Compound; Space group; Case; Theory; Remark; Result
Hf2Ni2Au; #127; -; r2SCAN; -; volume 15.7 Å³ per atom
Ta4WMo; P4/mmm; (110) surface, 6.8 Å film; LDA; -; electronic density of states near the Fermi level (within about 0.2 eV) 1.090 states/eV per atom
B2 VRu; #221; Ge_V defect, 25% Ge doping; mBEEF; -; "spin polarization P close to the Fermi level 71.61 %; cell spin magnetic moment 2.764 μ_B; largest atomic spin magnetic moment 1.151 μ_B"
Au6AgIn3; #11; -; r2SCAN; without LO-TO splitting; maximum zone-center phonon frequency (no LO-TO splitting) 168 1/cm
TaRuCu2; I4/mmm; -; r²SCAN+SOC; -; formation enthalpy -0.12 eV per atom
MgGaAlO4; #12; Sn_Ga defect, 1/6 substitution; PBEsol; -; substitution energy E_sub 3.26 eV
CaRhBi(100) surface; #62; 7.3 Å thick film; r2SCAN; -; "mean nearest-neighbour (NN) spacing 2.706 angstrom; film thickness (nucleus to nucleus) 7.082 angstrom; shortest interatomic contact 2.625 angstrom"
ScMnSi; P4/nmm; -; TM; -; "electronic density of states near the Fermi level (within about 0.2 eV) 0.636 states/eV per atom; spin polarization P close to the Fermi level -11.86 %; largest atomic spin magnetic moment 2.059 μ_B"
Hf2IrPd(001) surface; #12; 19.9 Å thick film; r2SCAN; -; work function Φ 4.27 eV
Ta3Nb2TiC6; P1; neutral C vacancy (site 3 of 6), 24-atom cell, from the pure elements; HSE06; doubtful: it includes the strain energy of another functional's geometry; E_form 0.50 eV
CsMgInAs2(010) surface; #12; 8.8 Å thick film; r2SCAN; -; "mean nearest-neighbour (NN) spacing 2.791 angstrom; film thickness (nucleus to nucleus) 7.261 angstrom; shortest interatomic contact 2.516 angstrom"
Sr2Ni3; Cmce; -; LDA; -; formation enthalpy 0.00 eV per atom
BaSrPt; F-43m; Au substituting for Pt, 1 in 8; r²SCAN+rVV10; doubtful; substitution energy E_sub 0.51 eV
Hf2TiCrN4; #119; -; PBEsol; -; "C13 121.5 GPa; C33 566.2 GPa; C44 127.3 GPa; largest atomic spin magnetic moment 2.249 μ_B; VRH Poisson's ratio 0.255; aggregate compressional wave velocity VP 6.797 km/s"
Ga4SiO8(001) surface; #12; 7.5 Å thick film; HSE06; -; EA 4.99 eV
CuAg2O; #12; -; r²SCAN+D4; doubtful: it includes the strain energy of another functional's geometry; enthalpy of mixing ΔH_mix from the P-31m end members Ag3O and Cu3O 14.33 meV/atom